Simulation summary

Compound, Symmetry, System, Method, Remark, Result
monoclinic HfO2, P21/c, "La on Hf's site next to W on Hf's site, charge +2, spin 1/2, about C1 symmetry, nucleus: O with 3 Hf at 2.04 to 2.14 Å, 2.83 Å from the atom with the most spin", r2SCAN on HSE06 geometries, "the sign means little, as η is near 1", quadrupole coupling eQVzz/h of ¹⁷O 0.51 MHz
W₂N (ditungsten nitride), #141, substitutional lanthanum impurity at the tungsten site, optB86b-vdW on r2SCAN geometries, not checked against measurements; the host's order may not be its lowest, solution energy (against bulk La and bulk W) 0.74 eV
"hydroxylated monoclinic ZrO2(-111), with 2.3 terminal OH, 2.3 bridging OH and 2.3 H2O per nm²", -, "reaction O-H* + ZrCp(NMe2)3 → O-Zr(C5H5)(NMe2)2* + HNMe2 (first ligand exchange), 1.33 nm² cell", HSE06-D3(BJ)//r2SCAN+rVV10, not checked against measurements; includes a rearrangement after desorption, desorption energy of the gaseous product -0.37 eV
cubic indium sesquioxide, -, "substitutional germanium impurity at the indium site next to a substitutional silicon impurity at the indium site, q = +2, point group C1", HSE06 at r2SCAN's lattice, -, mean distance from Si to 4 O neighbours (for the defect's Si) 1.685 Å